DFT results

We ran r²SCAN+rVV10 on a germanium atom occupying a boron lattice site in SrGa$_{2}$B$_{2}$O$_{7}$ (space group R32) (1 in 8) and found that its total spin moment m$_{s}$ of the cell is 1 Bohr magnetons and its largest on-site spin moment is 0.134 Bohr magnetons.
We ran r²SCAN on a cadmium atom occupying a hafnium lattice site in delta-hafnium(III) nitride (6.25% Cd) and found that its a-axis lattice constant is 4.540 Å, its average bond length at the dopant site (6 nearest neighbors) is 2.331 Å and its ΔV$_{atom}$/V$_{atom}$ is 0.966 %.
We ran HSE03 on the (100) Ba$_{2}$MnO$_{4}$ surface (space group I4/mmm) (9.8 Å film) (remark: not the ground state) and found that its magnetic moment per atom is 0.5 μB/atom.
We ran r²SCAN on a neutral cobalt antisite on the copper site in CuCoAs (space group P4/nmm) (24-atom cell, from the pure elements) (remark: doubtful) and found that its defect formation enthalpy ΔH$_{f}$ is 0.2 eV.
When the (100) Cs$_{2}$CuAuCl$_{6}$ surface (space group I4/mmm) (7.1 Å film) is calculated with GGA-PBEsol, the ionization potential (IP) is 6.1 eV.
We ran SCAN on a two-dimensional crystal of TaO$_{2}$I (space group Cmcm) (2 layers) and found that its E$_{vac}$ − E$_{CBM}$ is 4.8 eV.
When Ti$_{10}$ON (space group P-1) is calculated with OFR2 (remark: doubtful: it includes the strain energy of another functional's geometry), the heat of formation is -0.9 eV/atom.
We ran BEEF-vdW on a neutral sulfur antisite on the tellurium site (site 4 of 4) in a sheet of Ga$_{6}$Te$_{4}$SeS (60-atom cell) (remark: doubtful) and found that its E$_{vac}$ − E$_{CBM}$ is 4.0 eV.
We ran r²SCAN+D3(BJ) on a neutral Zn vacancy in Zn2CdTe3 (space group Cmc21) (36-atom cell, from the pure elements) (remark: doubtful: it includes the strain energy of another functional's geometry) and found that its defect formation enthalpy ΔH$_{f}$ is 2.7 eV.
When neutral nitrogen in an interstitial position in Ag$_{4}$Al$_{3}$ (space group Immm) (35-atom cell, Ag-rich) is calculated with r²SCAN, the defect formation enthalpy ΔH$_{f}$ is 0.1 eV.
We ran SevenNet-0 (machine-learned potential) on the (110) surface of ZrO2 (space group Pca21) (10.9 Å film) and found that its surface energy σ is 1.2 J/m^2. Experiment gives ZrO2 (amorphous) a mean surface energy of 0.7 J/m² (surface enthalpy, derived from calorimetric data).
We ran vdW-DF3-opt1 on the (100) surface of Ca2MgSe3 (space group Immm) (8.1 Å film) and found that its E$_{vac}$ − E$_{CBM}$ is 3.4 eV.